Calculated properties

Al3P2As in P3m1 by PBEsol (remark: without LO-TO splitting) => highest zone-center phonon 434 cm⁻¹
RuPdSn8 in I-4c2 by rev-vdW-DF2 => density of states within about 0.4 eV of the Fermi level 0.474 states/eV per atom
Ga4TeSe3 in P3m1, -0.75% uniaxial strain along [1-100] by PBE+D3(BJ) => hole mass (harmonic mean over directions) 0.163 m_e, energy relative to the unstrained cell 0.406 meV/atom, uniaxial stress, positive in tension -0.593 GPa
Sn5Pb7Si4 in No. 156 by PBEsol => density of states within about 0.4 eV of the Fermi level 0.291 states/eV per atom
hcp cobalt in No. 194, -1.5% biaxial strain in the (0001) plane by SevenNet-l3i5 (machine-learned potential) => energy relative to the unstrained cell 2.925 meV/atom, mean in-plane stress, positive in tension -2.788 GPa
Co3Cu5 in No. 10 by PBE => density of states within about 0.2 eV of the Fermi level 0.741 states/eV per atom, spin polarisation near the Fermi level -57.29 %, largest spin moment on one atom 1.805 μB
Sr2SnRuO6 in No. 12 by MACE-MPA-0 (machine-learned potential) => shear modulus (Hill average) 46.69 GPa, Young's modulus (Hill average) 126.1 GPa, Poisson's ratio (Hill average) 0.351, longitudinal speed of sound in a polycrystal 5.749 km/s, transverse speed of sound in a polycrystal 2.756 km/s, elastic Debye temperature 389.8 K
In3GaSe3S in No. 156 by r2SCAN+rVV10 => volume 27 Å³ per atom
Ga2AlSb3 in No. 156 by PBE => hole mass (harmonic mean over directions) 0.058 m_e
Mo3SnS8 in No. 187 by LDA (remark: doubtful: the gap is so narrow that the bands may be crossed or inverted) => calculated band gap 0.0 eV
fcc actinium by rSCAN => density of states within about 0.2 eV of the Fermi level 1.879 states/eV per atom
InGaPAs in No. 160, +1.2% biaxial strain in the (0001) plane by r2SCAN => lattice constant a 4.138 Å, lattice constant c 40.00 Å, density 4.878 g/cm³, mean distance to the nearest neighbour 2.491 Å, shortest distance from Ga to its first shell of neighbours 2.445 Å, longest distance from Ga to its first shell of neighbours 2.509 Å